Relaxed structures from a DFT study of Al(CH3)3 adsorbed on Al-terminated Al3Ta(110) precovered with 8.6 C per nm²

They can include metastable forms and reference structures, such as a clean host or a free molecule. Learned potentials proposed many of the starting structures, and made any amorphous part.

A slab (Al67C15H9Ta18), relaxed in rev-vdW-DF2 with the first 48 atoms held:
109
Lattice="10.8783 0 0 -2.7196 12.8247 0 0 0 25" pbc="T T F"
Al 1.36 2.138 6
Al 4.079 2.138 6
Al 6.799 2.138 6
Al 9.518 2.138 6
Al -1.36 6.412 6
Al 1.36 6.412 6
Al 4.079 6.412 6
Al 6.799 6.412 6
Al -1.36 10.687 6
Al 1.36 10.687 6
Al 4.079 10.687 6
Al 6.799 10.687 6
Al 0 0 7.36
Ta 2.72 0 7.36
Al 5.439 0 7.36
Ta 8.159 0 7.36
Ta 0 4.275 7.36
Al 2.72 4.275 7.36
Ta 5.439 4.275 7.36
Al 8.159 4.275 7.36
Al 0 8.55 7.36
Ta 2.72 8.55 7.36
Al 5.439 8.55 7.36
Ta 8.159 8.55 7.36
Al 1.36 2.138 8.72
Al 4.079 2.138 8.72
Al 6.799 2.138 8.72
Al 9.518 2.138 8.72
Al -1.36 6.412 8.72
Al 1.36 6.412 8.72
Al 4.079 6.412 8.72
Al 6.799 6.412 8.72
Al -1.36 10.687 8.72
Al 1.36 10.687 8.72
Al 4.079 10.687 8.72
Al 6.799 10.687 8.72
Ta 0 0 10.079
Al 2.72 0 10.079
Ta 5.439 0 10.079
Al 8.159 0 10.079
Al 0 4.275 10.079
Ta 2.72 4.275 10.079
Al 5.439 4.275 10.079
Ta 8.159 4.275 10.079
Ta 0 8.55 10.079
Al 2.72 8.55 10.079
Ta 5.439 8.55 10.079
Al 8.159 8.55 10.079
Al 6.772 2.131 11.248
Al 1.354 2.101 11.276
Al 4.067 2.099 11.262
Al 9.515 2.101 11.253
Al -1.473 10.7 11.347
Al 1.351 10.776 11.455
Al 4.017 10.764 11.46
Al 6.733 10.787 11.524
Al 1.463 6.347 11.555
Al 6.854 6.329 11.587
Al -1.305 6.46 11.56
Al 4.094 6.464 11.665
Ta 8.099 0.282 12.723
Ta 2.697 0.13 12.779
Ta 2.639 8.669 12.784
Al -0.079 8.83 12.779
Al 5.446 0.434 12.939
Al 8.162 3.704 12.856
Al 2.728 3.765 12.859
Ta 0.076 4.035 12.856
Ta 5.512 4.054 12.879
Al 5.351 8.662 12.903
Ta 8.096 8.704 12.946
Al 0.001 0.386 13.003
C 6.773 2.143 13.346
C 1.32 2.154 13.35
C 0.581 10.642 13.462
C 1.552 5.237 13.622
C 7.051 5.302 13.552
C -1.156 7.253 13.64
C 4.235 7.093 13.827
Al 4.102 10.903 14.124
Al -1.348 10.966 14.087
Al 0.794 6.933 14.176
C 4.062 3.647 14.41
C 9.493 3.702 14.446
Al 8.863 5.646 14.378
C 7.839 10.025 14.433
C 4.071 0.674 14.508
Al 6.148 6.775 14.516
C 9.523 0.614 14.554
Al 3.286 5.5 14.749
Al 6.537 11.462 14.794
Al 1.656 11.568 14.851
Al 2.679 2.09 14.96
Al 8.127 2.083 15.012
Al -0.013 2.166 15.032
Al 5.422 2.178 15.024
Al 3.368 8.347 15.273
C 6.645 6.929 16.428
H 7.736 6.792 16.572
C 2.753 5.689 16.667
H 2.147 4.773 16.802
H 6.414 7.926 16.833
H 2.139 6.52 17.045
H 6.147 6.167 17.05
C 3.708 8.753 17.171
H 3.633 5.605 17.326
H 4.36 9.636 17.253
H 4.165 7.922 17.72
H 2.75 9.003 17.657

A slab (Al67C15H9Ta18), relaxed in rev-vdW-DF2 with the first 48 atoms held:
109
Lattice="10.8783 0 0 -2.7196 12.8247 0 0 0 25" pbc="T T F"
Al 1.36 2.138 6
Al 4.079 2.138 6
Al 6.799 2.138 6
Al 9.518 2.138 6
Al -1.36 6.412 6
Al 1.36 6.412 6
Al 4.079 6.412 6
Al 6.799 6.412 6
Al -1.36 10.687 6
Al 1.36 10.687 6
Al 4.079 10.687 6
Al 6.799 10.687 6
Al 0 0 7.36
Ta 2.72 0 7.36
Al 5.439 0 7.36
Ta 8.159 0 7.36
Ta 0 4.275 7.36
Al 2.72 4.275 7.36
Ta 5.439 4.275 7.36
Al 8.159 4.275 7.36
Al 0 8.55 7.36
Ta 2.72 8.55 7.36
Al 5.439 8.55 7.36
Ta 8.159 8.55 7.36
Al 1.36 2.138 8.72
Al 4.079 2.138 8.72
Al 6.799 2.138 8.72
Al 9.518 2.138 8.72
Al -1.36 6.412 8.72
Al 1.36 6.412 8.72
Al 4.079 6.412 8.72
Al 6.799 6.412 8.72
Al -1.36 10.687 8.72
Al 1.36 10.687 8.72
Al 4.079 10.687 8.72
Al 6.799 10.687 8.72
Ta 0 0 10.079
Al 2.72 0 10.079
Ta 5.439 0 10.079
Al 8.159 0 10.079
Al 0 4.275 10.079
Ta 2.72 4.275 10.079
Al 5.439 4.275 10.079
Ta 8.159 4.275 10.079
Ta 0 8.55 10.079
Al 2.72 8.55 10.079
Ta 5.439 8.55 10.079
Al 8.159 8.55 10.079
Al 6.739 2.114 11.286
Al 9.497 2.099 11.255
Al 1.324 2.169 11.299
Al 4.03 2.16 11.316
Al 1.419 6.392 11.38
Al 4.029 10.696 11.403
Al 6.769 10.73 11.441
Al 6.919 6.321 11.547
Al -1.475 10.724 11.481
Al 1.34 10.731 11.484
Al 4.113 6.394 11.562
Al -1.284 6.453 11.589
Ta 2.583 0.207 12.729
Ta 8.051 0.171 12.798
Ta 8.069 8.534 12.78
Al 5.368 8.71 12.826
Al -0.067 0.322 12.935
Al 8.175 3.684 12.864
Ta 5.496 4.041 12.947
Ta 0.174 4.088 12.935
Ta 2.704 8.59 12.93
Al -0.092 8.924 12.903
Al 5.36 0.357 13.037
C -0.063 10.938 13.046
C 1.229 2.027 13.385
C 6.645 2.138 13.392
C 7.077 5.247 13.526
Al 2.732 3.343 13.57
C 4.295 7.046 13.556
C -1.184 7.276 13.712
C 1.592 5.009 14.026
Al 0.756 6.773 13.96
Al 4.036 10.833 14.101
Al 6.721 10.763 14.121
Al 6.189 6.829 14.227
C 9.367 0.685 14.312
Al 8.84 5.626 14.424
C 2.329 9.868 14.44
C 9.43 3.654 14.477
Al -1.55 11.177 14.5
C 4.028 0.499 14.617
C 4.327 3.837 14.711
Al 3.354 5.719 14.67
Al 1.088 11.322 14.81
Al -0.147 2.087 14.956
Al 7.989 2.09 15.01
Al 5.262 2.061 15.069
Al 2.173 0.734 15.432
H 2.882 7.223 16.305
Al 4.485 4.418 16.684
C 3.099 6.199 16.679
H 7.092 4.675 16.802
H 6.356 6.296 16.798
H 2.153 5.794 17.07
C 6.226 5.256 17.162
H 3.758 6.417 17.538
H 2.54 3.041 17.722
C 3.574 3.287 18.016
H 4.097 2.333 18.198
H 6.312 5.314 18.262
H 3.526 3.807 18.988

A slab (Al67C15H9Ta18), relaxed in rev-vdW-DF2 with the first 48 atoms held:
109
Lattice="10.8783 0 0 -2.7196 12.8247 0 0 0 25" pbc="T T F"
Al 1.36 2.138 6
Al 4.079 2.138 6
Al 6.799 2.138 6
Al 9.518 2.138 6
Al -1.36 6.412 6
Al 1.36 6.412 6
Al 4.079 6.412 6
Al 6.799 6.412 6
Al -1.36 10.687 6
Al 1.36 10.687 6
Al 4.079 10.687 6
Al 6.799 10.687 6
Al 0 0 7.36
Ta 2.72 0 7.36
Al 5.439 0 7.36
Ta 8.159 0 7.36
Ta 0 4.275 7.36
Al 2.72 4.275 7.36
Ta 5.439 4.275 7.36
Al 8.159 4.275 7.36
Al 0 8.55 7.36
Ta 2.72 8.55 7.36
Al 5.439 8.55 7.36
Ta 8.159 8.55 7.36
Al 1.36 2.138 8.72
Al 4.079 2.138 8.72
Al 6.799 2.138 8.72
Al 9.518 2.138 8.72
Al -1.36 6.412 8.72
Al 1.36 6.412 8.72
Al 4.079 6.412 8.72
Al 6.799 6.412 8.72
Al -1.36 10.687 8.72
Al 1.36 10.687 8.72
Al 4.079 10.687 8.72
Al 6.799 10.687 8.72
Ta 0 0 10.079
Al 2.72 0 10.079
Ta 5.439 0 10.079
Al 8.159 0 10.079
Al 0 4.275 10.079
Ta 2.72 4.275 10.079
Al 5.439 4.275 10.079
Ta 8.159 4.275 10.079
Ta 0 8.55 10.079
Al 2.72 8.55 10.079
Ta 5.439 8.55 10.079
Al 8.159 8.55 10.079
Al 9.516 2.111 11.245
Al 6.745 2.117 11.263
Al 1.346 2.159 11.313
Al 4.011 2.151 11.32
Al 1.44 6.409 11.442
Al -1.416 10.694 11.412
Al 6.881 6.318 11.533
Al -1.324 6.359 11.533
Al 4.035 10.725 11.463
Al 6.792 10.747 11.467
Al 4.099 6.426 11.592
Al 1.307 10.713 11.55
Ta 2.609 0.171 12.743
Al -0.042 8.511 12.666
Ta 8.145 0.22 12.784
Ta 8.151 8.555 12.814
Al 5.401 0.339 12.915
Al 8.174 3.673 12.855
Ta 5.486 4.001 12.92
Ta 0.174 4.109 12.924
Ta 2.646 8.6 12.883
Al 5.367 8.764 12.901
Al -0.027 0.431 12.966
C 1.227 2.06 13.421
C 6.656 2.118 13.356
C 7.052 5.244 13.477
Al 2.748 3.33 13.555
C -1.123 7.06 13.634
C 4.268 7.097 13.605
C 1.08 9.865 13.738
C 1.641 4.983 14.007
Al 0.797 6.708 14.146
Al -0.859 10.377 14.087
Al 7.371 10.983 14.121
Al 6.199 6.834 14.221
Al 4.357 10.895 14.218
C -1.614 12.116 14.245
C 9.342 0.74 14.346
C 4 0.392 14.548
C 9.411 3.673 14.486
Al 8.776 5.591 14.45
C 4.352 3.791 14.704
Al 3.401 5.677 14.685
Al 1.9 11.313 14.865
Al 5.254 1.991 15.026
Al 7.946 2.099 15.015
Al -0.182 2.157 14.998
Al 2.055 0.71 15.327
H 2.931 7.156 16.384
Al 4.529 4.32 16.683
C 3.137 6.115 16.71
H 7.133 4.595 16.797
H 6.38 6.204 16.897
H 2.189 5.703 17.09
C 6.265 5.145 17.199
H 3.803 6.286 17.575
H 2.565 2.954 17.703
C 3.6 3.187 18.001
H 4.114 2.226 18.171
H 6.359 5.129 18.3
H 3.56 3.699 18.978

A slab (Al67C15H9Ta18), relaxed in rev-vdW-DF2 with the first 48 atoms held:
109
Lattice="10.8783 0 0 -2.7196 12.8247 0 0 0 25" pbc="T T F"
Al 1.36 2.138 6
Al 4.079 2.138 6
Al 6.799 2.138 6
Al 9.518 2.138 6
Al -1.36 6.412 6
Al 1.36 6.412 6
Al 4.079 6.412 6
Al 6.799 6.412 6
Al -1.36 10.687 6
Al 1.36 10.687 6
Al 4.079 10.687 6
Al 6.799 10.687 6
Al 0 0 7.36
Ta 2.72 0 7.36
Al 5.439 0 7.36
Ta 8.159 0 7.36
Ta 0 4.275 7.36
Al 2.72 4.275 7.36
Ta 5.439 4.275 7.36
Al 8.159 4.275 7.36
Al 0 8.55 7.36
Ta 2.72 8.55 7.36
Al 5.439 8.55 7.36
Ta 8.159 8.55 7.36
Al 1.36 2.138 8.72
Al 4.079 2.138 8.72
Al 6.799 2.138 8.72
Al 9.518 2.138 8.72
Al -1.36 6.412 8.72
Al 1.36 6.412 8.72
Al 4.079 6.412 8.72
Al 6.799 6.412 8.72
Al -1.36 10.687 8.72
Al 1.36 10.687 8.72
Al 4.079 10.687 8.72
Al 6.799 10.687 8.72
Ta 0 0 10.079
Al 2.72 0 10.079
Ta 5.439 0 10.079
Al 8.159 0 10.079
Al 0 4.275 10.079
Ta 2.72 4.275 10.079
Al 5.439 4.275 10.079
Ta 8.159 4.275 10.079
Ta 0 8.55 10.079
Al 2.72 8.55 10.079
Ta 5.439 8.55 10.079
Al 8.159 8.55 10.079
Al 1.298 2.126 11.268
Al 4.033 2.107 11.256
Al 6.717 2.138 11.253
Al 9.465 2.104 11.254
Al -1.415 10.731 11.408
Al -1.3 6.446 11.54
Al 4.068 10.737 11.464
Al 1.4 10.769 11.457
Al 1.445 6.327 11.56
Al 6.846 6.304 11.57
Al 4.09 6.439 11.619
Al 6.796 10.823 11.692
Ta 7.984 0.31 12.715
Ta 2.563 0.191 12.754
Ta 2.693 8.595 12.768
Ta 8.096 8.607 12.82
Al -0.03 8.892 12.793
Al 8.121 3.723 12.857
Al 2.68 3.785 12.851
Ta 0.023 4.04 12.859
Ta 5.471 4.064 12.882
Al 5.368 8.606 12.897
Al 5.34 0.353 12.956
Al 10.769 0.393 13.023
C 0.038 10.904 13
C 1.244 2.2 13.347
C 6.699 2.185 13.347
C 7.03 5.332 13.54
C 1.508 5.281 13.595
C -1.171 7.337 13.681
C 4.228 7.087 13.854
C 7.574 10.258 13.857
Al 3.827 10.894 14.113
Al 0.76 6.971 14.211
C 3.973 0.658 14.447
C 4.006 3.645 14.404
C 9.451 3.739 14.448
Al 8.843 5.69 14.357
Al -1.496 11.092 14.415
C 9.42 0.659 14.565
Al 6.103 6.733 14.553
Al 3.239 5.503 14.745
Al 6.308 11.531 14.738
Al 1.056 11.495 14.934
Al 2.601 2.091 14.959
Al 5.336 2.144 14.988
Al 8.049 2.113 15.013
Al -0.088 2.184 15.039
Al 3.287 8.337 15.291
C 6.624 6.974 16.449
H 7.71 6.836 16.607
C 2.713 5.687 16.667
H 2.094 4.777 16.792
H 6.389 7.987 16.811
H 6.115 6.246 17.103
H 2.115 6.517 17.069
C 3.627 8.773 17.18
H 3.599 5.577 17.314
H 4.281 9.654 17.251
H 4.079 7.948 17.745
H 2.667 9.035 17.655

A slab (Al66C12Ta18), relaxed in rev-vdW-DF2 with the first 48 atoms held:
96
Lattice="10.8783 0 0 -2.7196 12.8247 0 0 0 25" pbc="T T F"
Al 1.36 2.138 6
Al 4.079 2.138 6
Al 6.799 2.138 6
Al 9.518 2.138 6
Al -1.36 6.412 6
Al 1.36 6.412 6
Al 4.079 6.412 6
Al 6.799 6.412 6
Al -1.36 10.687 6
Al 1.36 10.687 6
Al 4.079 10.687 6
Al 6.799 10.687 6
Al 0 0 7.36
Ta 2.72 0 7.36
Al 5.439 0 7.36
Ta 8.159 0 7.36
Ta 0 4.275 7.36
Al 2.72 4.275 7.36
Ta 5.439 4.275 7.36
Al 8.159 4.275 7.36
Al 0 8.55 7.36
Ta 2.72 8.55 7.36
Al 5.439 8.55 7.36
Ta 8.159 8.55 7.36
Al 1.36 2.138 8.72
Al 4.079 2.138 8.72
Al 6.799 2.138 8.72
Al 9.518 2.138 8.72
Al -1.36 6.412 8.72
Al 1.36 6.412 8.72
Al 4.079 6.412 8.72
Al 6.799 6.412 8.72
Al -1.36 10.687 8.72
Al 1.36 10.687 8.72
Al 4.079 10.687 8.72
Al 6.799 10.687 8.72
Ta 0 0 10.079
Al 2.72 0 10.079
Ta 5.439 0 10.079
Al 8.159 0 10.079
Al 0 4.275 10.079
Ta 2.72 4.275 10.079
Al 5.439 4.275 10.079
Ta 8.159 4.275 10.079
Ta 0 8.55 10.079
Al 2.72 8.55 10.079
Ta 5.439 8.55 10.079
Al 8.159 8.55 10.079
Al 4.027 2.136 11.291
Al 6.752 2.102 11.277
Al 9.496 2.097 11.256
Al 1.312 2.166 11.293
Al 1.423 6.399 11.4
Al 4.037 10.694 11.403
Al 6.776 10.732 11.442
Al 4.109 6.404 11.545
Al -1.472 10.729 11.486
Al 1.346 10.743 11.494
Al 6.909 6.342 11.557
Al -1.282 6.463 11.58
Ta 2.571 0.216 12.734
Ta 8.057 0.18 12.813
Ta 8.091 8.541 12.779
Al 5.396 8.698 12.845
Al 8.184 3.7 12.857
Ta 5.509 4.023 12.893
Ta 0.158 4.096 12.929
Ta 2.715 8.614 12.929
Al -0.075 8.93 12.901
Al 10.801 0.32 12.961
Al 5.36 0.413 13.084
C -0.062 10.949 13.054
C 1.19 2.032 13.378
C 6.646 2.158 13.377
Al 2.718 3.306 13.463
C 7.065 5.27 13.47
C 4.303 7.092 13.573
C -1.164 7.279 13.697
C 1.602 5.037 13.978
Al 0.776 6.806 14.022
Al 6.739 10.732 14.114
Al 4.045 10.852 14.095
C 9.343 0.741 14.32
Al 6.177 6.805 14.337
Al 8.794 5.674 14.434
C 2.327 9.909 14.42
C 9.424 3.7 14.471
Al 3.436 5.609 14.472
Al -1.544 11.184 14.514
C 4.018 0.544 14.64
C 4.284 3.842 14.564
Al 1.087 11.358 14.823
Al -0.165 2.123 14.964
Al 7.95 2.134 15.019
Al 5.212 2.167 15.122
Al 2.156 0.762 15.437
